Calculated properties

When chlorine substituting for oxygen in amorphous indium gallium zinc oxide (In:Ga:Zn = 1:4:1) (E$_F$ at the CB minimum, chemical potentials set to half the Cl$_2$ and O$_2$ energies, oxygen site previously 1.91 Å from Ga, 1.92 Å from Zn and 2.44 Å from In) is calculated with HSE06 (remark: a learned potential made the glass; not checked against measurements; one site in one model; includes a lasting rearrangement of the glass), the formation energy (charge -1) is 3.50 eV.
When the CCHCH$_2$CHCCH$_2$CH$_2$CHO/Ir(111) adsorption system is calculated with RPBE//rev-vdW-DF2 (remark: the same calculation in rev-vdW-DF2 missed its lab check), the formation energy (against CH4(g), H2O(g) and H2(g)) is 10.07 eV.
We ran RPBE//rev-vdW-DF2 on Ni(CH2CHCH) adsorbed on Ni(111) (remark: the same calculation in rev-vdW-DF2 missed its lab check) and found that its formation energy (against Ni(s), CH4(g) and H2(g)) is 4.81 eV.
We ran optB88-vdW//rev-vdW-DF2 on NH adsorbed on Al/Sc-terminated Al3Sc(111) (remark: the same calculation in rev-vdW-DF2 missed its lab check) and found that its formation energy (against NH3(g) and H2(g)) is -1.31 eV.
When SiH$_3$SiH$_2$(ads) on F-precovered Mo(110) with an F areal density of 10.7 × 10^14 cm⁻² (lateral cell area: 1.12 nm²) is calculated with r²SCAN+rVV10//rev-vdW-DF2 (remark: the same calculation in rev-vdW-DF2 missed its lab check on clean surfaces; the layer rearranges into a higher form than its reference, and a lower one may exist; the layer has a lower arrangement that the search missed), the formation energy (against SiH4(g) and H2(g)) is -2.07 eV and the change in adsorption energy from the clean surface (positive if weaker) is 0.40 eV.
We ran rev-vdW-DF2 on CH$_3$NHC adspecies on the Si termination of CoSi$_2$(111) (remark: this method missed its lab check) and found that its formation energy (against CH4(g), NH3(g) and H2(g)) is 2.29 eV.
When the CH$_2$CH adsorbate on a Mo/Si-terminated (110) slab of tetragonal MoSi$_2$ is calculated with optB88-vdW//rev-vdW-DF2 (remark: the same calculation in rev-vdW-DF2 missed its lab check), the formation energy (against CH4(g) and H2(g)) is 1.56 eV.
When Rh(C2H4)(CO)2 adsorbed on Al/Rh-terminated RhAl(110) is calculated with optB88-vdW//rev-vdW-DF2 (remark: the same calculation in rev-vdW-DF2 missed its lab check), the formation energy (against Rh(s), CH4(g), H2O(g) and H2(g)) is 3.42 eV.
We ran optB88-vdW//rev-vdW-DF2 on the WHCl$_4$/W(110) adsorption system (remark: the same calculation in rev-vdW-DF2 missed its lab check; some starts fell apart, so it may be short-lived) and found that its formation energy (against W(s), HCl(g) and H2(g)) is -5.88 eV.
We ran optB88-vdW//rev-vdW-DF2 on cyclo-C(CHC)CCHCHCH adsorbed on Rh(211) (remark: the same calculation in rev-vdW-DF2 missed its lab check) and found that its formation energy (against CH4(g) and H2(g)) is 6.82 eV.
When interstitial O in amorphous In-Ga-Zn-O with an In:Ga:Zn atomic ratio of 3:1:1 (site where it relaxes to a peroxide ion in the 0 charge state, one O coordinated to In at 2.11 and 2.11 Å, the other to Zn at 2.06 Å and In at 2.15 Å, Fermi level at the CBM, relative to ½O$_2$) is calculated with HISS (remark: a learned potential made the glass; not checked against measurements, and a related check on crystals missed; one site in one model), the formation energy (charge 0) is 0.58 eV and the formation energy (charge -2) is -1.77 eV.
We ran r2SCAN on an interstitial N$_2$ molecule in a-GaZnO with Ga:Zn = 5:1 (at a site next to a void, relaxing in charge state 0 to molecular N$_2$ with one N not bonded to any metal and the other bonded to Zn at 2.44 Å, Fermi level at the CBM, relative to N$_2$ gas) (remark: a learned potential made the glass; not checked against measurements; without dispersion; one site in one model) and found that its formation energy (charge 0) is 1.70 eV.
We ran r²SCAN+rVV10//rev-vdW-DF2 on Al(Me-amd) adsorbed on Ru(10-15) (Me-amd: N,N'-dimethylacetamidinate) (remark: the same calculation in rev-vdW-DF2 missed its lab check) and found that its formation energy (against Al(s), CH4(g), NH3(g) and H2(g)) is 0.59 eV.
We ran RPBE//rev-vdW-DF2 on adsorbed AlCp(CH$_3$CH(CH$_2$)CH$_3$)2 on the Al–Co-terminated (110) surface of CoAl (remark: the same calculation in rev-vdW-DF2 missed its lab check) and found that its formation energy (against Al(CH3CH(CH2)CH3)2Cp(g)) is -0.39 eV and its formation energy (against Al(s), CH4(g) and H2(g)) is 12.47 eV.
When interstitial F in non-crystalline In-Ga oxide of metal ratio In:Ga = 3:1 (fluoride site in the -1 state, F bound to 2 In (2.12, 2.21 Å), E$_F$ at the CB edge, ref. ½F$_2$) is calculated with r2SCAN (remark: a learned potential made the glass; not checked against measurements; one site in one model), the formation energy (charge -1) is -2.80 eV.
When acac adsorbed on Si-terminated MnP-type RhSi(011) (axes b < a < c) (acac: acetylacetonate) is calculated with r²SCAN+rVV10//rev-vdW-DF2 (remark: the same calculation in rev-vdW-DF2 missed its lab check), the formation energy (against CH4(g), H2O(g) and H2(g)) is 4.12 eV.